Calculated properties

When an O atom (neighbours Zn at 1.91 Å (which has 4 O), In at 2.06 Å (5 O), In at 2.14 Å (4 O); 3.15 Å from the defect) at an O vacancy (charge 0; the missing O was bonded to 1 In and 3 Zn; nearest metals In at 1.4 Å, Zn at 1.9 Å, Zn at 2.0 Å, Zn at 2.2 Å and Zn at 3.2 Å) in non-crystalline In–Ga–Zn oxide with [In]:[Ga]:[Zn] = 2:1:3 is calculated with r2SCAN with half a core hole (remark: such values missed their lab check; a learned potential made the glass), the shift of the onset of the O K-edge absorption (relative to the same atom without the defect) is -0.80 eV and the shift of the centroid of the O K-edge absorption (relative to the same atom without the defect) is -0.08 eV.